Simulation summary

## Ti5VC3 (C2/m)
r2SCAN results
remark: with most of the surface rearranged
elongation of the Wulff polyhedron: 1.13
flatness of the Wulff construction: 1.03
percentage of total facet area from the dominant form in the equilibrium morphology: 25.2 %
Wulff-shape surface energy Σγ_hkl A_hkl/ΣA_hkl: 2.61 J/m2
E_f of a 5 nm nanoparticle: -0.434 eV per atom
sphericity Ψ of the equilibrium particle shape: 0.95

## Na2Zn3 (Immm)
r2SCAN results
shear modulus: 18 GPa
E: 45 GPa

## Y2CoNi5 (R3m)
r2SCAN results
remark: the magnetic order is undecided
magnetization M: 0.28 μB per atom

## Hf5Ge3 (P63/mcm)
r2SCAN+rVV10 results
mean atomic volume: 18.8 Å^3/atom